Simulation summary

MS-PBEl predicts that ZrTiSi2 (space group P21/m) has a density of states within about 0.2 eV of the Fermi energy of 0.277 states/eV per atom.